Simulation summary

Q: What does r²SCAN give for the (110) NiPtCo$_{4}$ surface in Pmm2, No. 25 (4.1 Å film)?
A: The surface energy γ is 2.00 J m⁻².